Computed values

* Hf3HF11 (Ibam): r²SCAN crystal density 6.78 g/cm3, decomposition energy (negative if stable) 117 meV atom⁻¹, cohesive energy 5.72 eV atom⁻¹
* Rb3PdF5 (P4/mbm, tetragonal): r²SCAN crystal density 4.32 g/cm3, decomposition energy (negative if stable) 8 meV atom⁻¹, cohesive energy 3.67 eV atom⁻¹
* MgH (P-3m1): r²SCAN crystal density 1.70 g/cm3, cohesive energy 2.01 eV atom⁻¹, DOS at the Fermi level 0.13 per eV per atom
* ordered Sr0.5Ca0.5ZrO3 (P21/m, monoclinic): r²SCAN crystal density 5.03 g/cm3, decomposition energy (negative if stable) 11 meV atom⁻¹, cohesive energy 6.81 eV atom⁻¹
* Se3Br2 (C2, monoclinic): r²SCAN+rVV10 crystal density 4.49 g/cm3, decomposition energy (negative if stable) 58 meV atom⁻¹, cohesive energy 2.23 eV atom⁻¹
* Ga2O3 (P1, triclinic): r²SCAN crystal density 5.84 g/cm3, cohesive energy 4.85 eV atom⁻¹ [expt.: Ga2O3 (C2/m): cohesive energy 4.94 eV per atom (heats of formation); Ga2O3 (α, R-3c): density 6.4 g/cm³]
* ordered Ba0.5Sr0.5Be2N2 (I422, tetragonal): r²SCAN crystal density 4.14 g/cm3, decomposition energy (negative if stable) 18 meV atom⁻¹, cohesive energy 4.99 eV atom⁻¹
* tetragonal NbO(PO4): r²SCAN crystal density 4.00 g/cm3, decomposition energy (negative if stable) -37 meV atom⁻¹, cohesive energy 6.12 eV atom⁻¹
* stishovite (SiO2) (P42/mnm): r²SCAN crystal density 4.27 g/cm3, decomposition energy (negative if stable) 143 meV atom⁻¹, cohesive energy 6.33 eV atom⁻¹ [expt.: density 4.28 g/cm³ (stishovite, 298 K, crystallographic), cohesive energy 1809.7 kJ/mol (stishovite, 298 K, enthalpy of atomisation from thermochemical data)]
* CsNbO3 (P21/c, monoclinic): r²SCAN crystal density 4.79 g/cm3, decomposition energy (negative if stable) -37 meV atom⁻¹, cohesive energy 5.86 eV atom⁻¹
* NH4OF5 (C2, monoclinic): optB86b-vdW crystal density 1.72 g/cm3, decomposition energy (negative if stable) -3 meV atom⁻¹
* rhombohedral NaN3: r²SCAN crystal density 1.84 g/cm3, decomposition energy (negative if stable) -34 meV atom⁻¹ [expt.: density 1.846 g/cm³ (F5_1, trigonal)]
* NeCaF2 (Fm-3m, cubic): r²SCAN crystal density 3.54 g/cm3, cohesive energy 3.95 eV atom⁻¹
* CaGaAlAs2 (R3m, rhombohedral): r²SCAN+rVV10 crystal density 4.17 g/cm3, decomposition energy (negative if stable) 28 meV atom⁻¹, cohesive energy 3.83 eV atom⁻¹
* YAuSi (P63/mmc, hexagonal): r²SCAN crystal density 8.40 g/cm3, cohesive energy 4.99 eV atom⁻¹, DOS at the Fermi level 0.44 per eV per atom
* Ba2CaHg2 (I4/mmm): r²SCAN crystal density 6.35 g/cm3, decomposition energy (negative if stable) 29 meV atom⁻¹, cohesive energy 1.89 eV atom⁻¹, DOS at the Fermi level 0.68 per eV per atom
* TiSb2O6 (P3): r²SCAN+rVV10 crystal density 5.49 g/cm3, decomposition energy (negative if stable) 100 meV atom⁻¹, cohesive energy 5.14 eV atom⁻¹
* NaLiBa2Bi2 (P-6m2): r²SCAN+rVV10 crystal density 5.77 g/cm3, cohesive energy 3.02 eV atom⁻¹
* HgGaCl4 (P-1, triclinic): r²SCAN+D4 crystal density 4.18 g/cm3, decomposition energy (negative if stable) -28 meV atom⁻¹
* Ba4RhBi (R-3m, rhombohedral): r²SCAN+rVV10 crystal density 5.70 g/cm3, decomposition energy (negative if stable) 87 meV atom⁻¹, cohesive energy 3.43 eV atom⁻¹, DOS at the Fermi level 0.60 per eV per atom
* LaRe4Ge2 (P42/mnm, tetragonal): r²SCAN crystal density 14.16 g/cm3, decomposition energy (negative if stable) 164 meV atom⁻¹, DOS at the Fermi level 0.62 per eV per atom
* YCu2 (P6/mmm, hexagonal): r²SCAN crystal density 6.57 g/cm3, decomposition energy (negative if stable) 9 meV atom⁻¹, cohesive energy 4.21 eV atom⁻¹, DOS at the Fermi level 0.51 per eV per atom
* K2CuSb (Cmcm, orthorhombic): r²SCAN+rVV10 crystal density 3.46 g/cm3, decomposition energy (negative if stable) 30 meV atom⁻¹, cohesive energy 2.58 eV atom⁻¹
* TaIr (Pmma, orthorhombic): r²SCAN crystal density 19.54 g/cm3, decomposition energy (negative if stable) 10 meV atom⁻¹, cohesive energy 8.18 eV atom⁻¹, DOS at the Fermi level 0.70 per eV per atom
* TiHg4 (Im-3m, cubic): PBEsol crystal density 10.80 g/cm3, DOS at the Fermi level 0.86 per eV per atom
* Na2SrZrF8 (I422, tetragonal): r²SCAN crystal density 3.82 g/cm3, cohesive energy 5.16 eV atom⁻¹
* alpha-SnS: r²SCAN crystal density 4.91 g/cm3, decomposition energy (negative if stable) 11 meV atom⁻¹, cohesive energy 3.56 eV atom⁻¹ [expt.: density 5.197 g/cm³ (herzenbergite, GeS type, 298 K, X-ray diffraction), cohesive energy 682 kJ/mol, or 3.53 eV per atom (heats of formation)]
* Cu3PSe4 (Pmn21, orthorhombic): r²SCAN crystal density 5.47 g/cm3, decomposition energy (negative if stable) -23 meV atom⁻¹, cohesive energy 3.35 eV atom⁻¹
* InSnO3 (P-31m, trigonal): r²SCAN crystal density 5.47 g/cm3, decomposition energy (negative if stable) 77 meV atom⁻¹, cohesive energy 4.53 eV atom⁻¹
* YSBr (Pmmn): r²SCAN crystal density 3.59 g/cm3, decomposition energy (negative if stable) -17 meV atom⁻¹, cohesive energy 5.12 eV atom⁻¹ [expt.: density 3.79 g/cm³ (FeOCl type, X-ray density)]
* Li2BiInS4 (Imma): r²SCAN crystal density 4.77 g/cm3, decomposition energy (negative if stable) 36 meV atom⁻¹, cohesive energy 3.41 eV atom⁻¹
* AgGaBr4 (I41/a, tetragonal): r²SCAN+rVV10 crystal density 4.54 g/cm3, decomposition energy (negative if stable) -16 meV atom⁻¹, cohesive energy 2.79 eV atom⁻¹